First-principles data

LDA gives polar orthorhombic (Pca21) HfO2 with Ti on 12.5% of the cation sites ((001) film at -2% biaxial strain, one quasi-random Hf28Ti4O64 cell, single domain, axis 1 the long one and 3 along the polarization as counted from fluorite) (remark: not checked against measurements) a piezoelectric constant d33,f of a clamped film (along its normal) of -1.82 pm/V. HSE06-D3(BJ)//r²SCAN+rVV10 gives the reaction O-H* + MoCp2H2 → O-MoH(C5H5)2* + H2 (MoCp2H2 = bis(cyclopentadienyl)dihydridomolybdenum) at a full inhibitor layer of bis(dimethylamino)dimethylsilane (bound by SiMe2(NMe2)2 + H* → SiC4H12N* + C2H7N; 2.1 per nm²), less one molecule per cell, on amorphous SiO$_{2}$ surface with an OH density of 4.1 nm⁻² (1.45 nm² cell) (remark: not checked against measurements; one patch of a glass that a learned potential made; the reference layer relaxed to a lower form; the slab has a lower form) a reaction energy (from the separated reactants to the adsorbed products) of -0.19 eV and a reaction energy (from the separated reactants to the separated products) of -0.09 eV. B2GP-PLYP-D3(BJ)//ωB97X-D3(BJ) gives the gas-phase dissociative electron attachment e⁻ + HfF(NMe2)3 → HfF(NMe2)2 + NMe2⁻ (remark: not checked against measurements) a thermochemical threshold energy at 0 K of 3.71 eV. PBEsol gives a rutile cell of 8 TiO$_{2}$ formula units with 1 Ti replaced with Mg and 1 O atom removed (lowest arrangement found, (001) film at 0% biaxial strain, space group Cm) (remark: not checked against measurements) a strain energy relative to the stress-free cell of 0.0 meV per formula unit and a mean in-plane stress (positive if tensile) of 0.0 GPa. PBEsol gives an isolated W adatom on Ru(0001) with 25% In in the top layer (remark: not checked against measurements; the added element's arrangement is assumed) a hopping diffusion barrier in the easiest direction of 2.343 eV and a barrier for exchange with a surface atom of 2.517 eV. PBE0-D3(BJ)//ωB97X-D3(BJ) gives the gas-phase abstraction Ir(acac)(CO)2 + NH2 → Ir(CH3C(O)CHC(CH2)O)(CO)2 + NH3 (acac: acetylacetonate) (remark: the same calculation in ωB97M-V missed its lab check on activation energies) an activation enthalpy at 298 K (from separated reactants, doublet path) of 9.8 kJ/mol. RPBE//rev-vdW-DF2 gives the reaction SiCl2OH* → SiClOH* + Cl* on Ru/Si-terminated CsCl-type RuSi(110) an activation barrier from the adsorbed reactant of 0.67 eV. r²SCAN+rVV10 gives monoclinic (P21/c) HfO2 with Al on 12.5% of the cation sites, Ce on 6.25% of the cation sites and compensating vacancies on 3.12% of the O sites (stress-free, one quasi-random Hf26Al4Ce2O62 cell) a density of 9.201 g/cm³ and an effective polar phonon frequency of 332 cm-1. HISS gives interstitial Ir in wurtzite GaN [P63mc] (net spin 0 μB at charge +3 and 1 μB at charge +2, in a metastable form at charge +2) (remark: one charge is never the lowest (negative U); this method missed its lab check) a transition level above valence band (+3/+2) of 2.02 eV and a transition level below conduction band (+3/+2) of 2.04 eV. transition-state theory on CCSD(T)//PBE0-D3(BJ) gives the gas-phase reaction SiH3(OtBu) → SiH2 + tBuOH (remark: not checked against measurements) a log10 of the high-pressure rate constant in s⁻¹ (200 °C) of -21.9, a log10 of the high-pressure rate constant in s⁻¹ (300 °C) of -15.7 and a log10 of the high-pressure rate constant in s⁻¹ (400 °C) of -11.3. HSE06+D3(BJ)//r²SCAN+rVV10 predicts that a 6-atom Mo cluster on a free monolayer of MoS2, with one top S in 16 missing (lowest form found, unreacted with the surface) (remark: the same calculation in r2SCAN+rVV10 missed its lab check; the program warned about an electronic state) has a binding energy per atom against free atoms (positive if bound) of 3.80 eV. rev-vdW-DF2//r²SCAN+rVV10 predicts that the etch step (*Ge)SiCl3 + *Ge-Cl → *Ge-*Ge + SiCl4(g), where the two that stay were already bonded before the step (SiCl4 leaving, with a neighbour's Cl; once the site has reacted with 2 HCl) on Si0.5Ge0.5(100)-(2×1), with one Cl on each dimer atom (at the Si that starts bonded to Cl at 2.03, Cl at 2.03, Cl at 2.04 and Ge at 2.43 Å, whose 2.43 Å bond breaks, 1.22 nm² cell) (remark: not checked against measurements; includes the strain of a crowded layer; may include the relief of strain in an etched pit; one random arrangement of the alloy) has a reaction energy (to the adsorbed products, before desorption) of 0.10 eV. HSE06 on r²SCAN geometries predicts that an O atom (bonded to 4 In; 2.72 Å from the defect) at interstitial H (charge -1; as a hydroxyl; nearest metals Zn at 2.4 Å, In at 2.6 Å, In at 2.8 Å, In at 2.9 Å and In at 3.1 Å) in non-crystalline In–Ga–Zn oxide with [In]:[Ga]:[Zn] = 5:1:6 (remark: such values missed their lab check; a learned potential made the glass; metals trap two of the electrons, and in HSE06 such forms are almost never as stable as charge +1; includes a lasting rearrangement of the glass) has a quadrupole coupling C_Q of ¹⁷O of 2.95 MHz. detailed balance with unit sticking on RPBE//rev-vdW-DF2 predicts that CH$_{2}$CCHCCH adsorbed on Al-terminated theta-CuAl$_{2}$(001) (remark: the same calculation in rev-vdW-DF2 missed its lab check on binding energies) has a log10 of the desorption rate constant in s⁻¹ (200 °C) of -5.2, a log10 of the desorption rate constant in s⁻¹ (300 °C) of -0.8 and a log10 of the desorption rate constant in s⁻¹ (400 °C) of 2.3. r²SCAN+rVV10 predicts that a full inhibitor layer of butylphosphonic acid (bound by BuPO3H2 + OH* → PC4H10O3* + H2O) on OH-terminated a-WO$_{3}$ (4.1 OH/nm²) as a model for tungsten native oxide (1.46 nm² cell, 1.4 molecules per nm²) (remark: one more molecule would fit; one patch of a glass that a learned potential made) has a mean length of the O-W bonds to the surface of 1.94 Å, a mean Bader charge of a molecule's largest adsorbed fragment of -0.55 e and a change in the cell's dipole moment from the uninhibited surface (positive if its positive end points outward) of 0.42 e Å. r2SCAN predicts that N on O's site in amorphous In-Zn oxide (In:Zn = 5:1) (at an O site originally bonded to Zn at 1.90 Å, In at 2.09 Å, In at 2.22 Å) (remark: a learned potential made the glass; not checked against measurements, and a related check on crystals missed; one site in one model; in a larger cell the conduction band may take its electrons) has a transition level above valence band (+1/-1) of 1.48 eV. r2SCAN gives an O atom (bonded to 2 Ga and 1 Zn; 3.14 Å from the defect) at an O vacancy (charge +2; the missing O was bonded to 2 Ga and 2 Zn; nearest metals Ga at 2.5 Å, Zn at 2.6 Å, Zn at 3.0 Å, Ga at 3.1 Å and Zn at 3.1 Å) in a-Ga-Zn-O (cation ratio Ga:Zn = 1:1) (remark: such values missed their lab check; a learned potential made the glass) a quadrupole coupling C_Q of ¹⁷O of 4.78 MHz and a field-gradient asymmetry η of 0.57. HSE06 predicts that Mg on a lattice site in C [No. 227] (charge -1, spin 1/2, about C3v symmetry, nucleus: Mg with 12 C at 1.83 to 2.57 Å, part of the defect, 1.88 Å from the atom with the most spin) has a quadrupole coupling eQVzz/h of ²⁵Mg of 31.0 MHz, a field-gradient asymmetry η of 0.00, a net spin on the atom (in its Voronoi cell) of 0.062 electrons, a net s spin on the atom (in its PAW sphere) of -0.004 electrons, a net p spin on the atom (in its PAW sphere) of 0.037 electrons and a net d spin on the atom (in its PAW sphere) of 0.019 electrons. HSE06-D3(BJ)//r²SCAN+rVV10 gives the reaction InCl3(g) → InCl2* + Cl* (dissociative adsorption; the two halves go to neighbouring atoms of two dimers in one row) at whichever two nearby dimer atoms give the lowest path (bare Si and bare Si) on clean Si(001)-(2×1) surface (2.36 nm² cell) (remark: r2SCAN+rVV10 missed its lab check on barriers; a barrierless path may exist; a higher saddle may lie on the way; a lower path may exist; a spin crossing wasn't calculated; a state with two lone dangling bonds may have a lower, spin-polarized form; other bonds change too; the path was followed in a higher electronic state; the saddle covers only a later part of the step; the saddle may be that of another motion) an activation barrier (from the start of the path) of 0.00 eV, a transition-state energy (relative to the separated reactants) of -3.16 eV and a reverse barrier of 0.63 eV. HSE06 on r²SCAN geometries predicts that an O atom (bonded to 1 In, 1 Ga and 2 Zn; 3.90 Å from the defect) at an O vacancy holding one H (charge +1; as H on metal; the missing O was bonded to 2 In, 1 Ga and 1 Zn; nearest metals Zn at 1.8 Å, In at 2.0 Å, In at 2.1 Å, Ga at 2.8 Å and Ga at 3.5 Å) in non-crystalline In–Ga–Zn oxide with [In]:[Ga]:[Zn] = 3:1:2 (remark: such values missed their lab check; a learned potential made the glass) has a quadrupole coupling C_Q of ¹⁷O of -2.61 MHz. r²SCAN+rVV10//rev-vdW-DF2 predicts that the reaction Zn(C2H5)(hfac)* → Zn(hfac)* + C2H5* on Cu(111) (hfac: hexafluoroacetylacetonate) (remark: this method puts whole depositions too far uphill) has a reaction energy (each species adsorbed separately) of 0.02 eV. a collision-limit estimate on ωB97M-V//PBE0-D3(BJ) predicts that the gas-phase reaction Ba(dmap)2 → Ba(dmap) + dmap (dmap: 1-dimethylamino-2-propoxo) (remark: not checked against measurements) has a log10 of an upper bound on the high-pressure rate constant in s⁻¹ (200 °C) of -27.6, a log10 of an upper bound on the high-pressure rate constant in s⁻¹ (300 °C) of -19.0 and a log10 of an upper bound on the high-pressure rate constant in s⁻¹ (400 °C) of -12.9. ωB97X-D3(BJ) gives gaseous ZrCpCl⁻ (quartet, anion of: chloro(cyclopentadienyl)zirconium) (remark: a ground state's spin is unsure) a Hirshfeld charge on the Zr atom of -0.02 e, a Hirshfeld charge on the cyclopentadienyl ligand of -0.56 e, a Hirshfeld charge on the Cl atom of -0.42 e, a Hirshfeld spin population on the Zr atom of 2.34, a Hirshfeld spin population on the cyclopentadienyl ligand of 0.61 and a Hirshfeld spin population on the Cl atom of 0.05. r2SCAN predicts that interstitial O at the asymmetric 61.9° grain boundary (1 -5 5)/(-7 -1 1) (Σ17) in bcc Mo (site ranked 32 of 60 from the most stable by a learned potential, 0.71 solute atoms per nm²) (remark: not checked against measurements) has a segregation energy from its most stable site in bulk Mo (negative if bound) of -1.19 eV.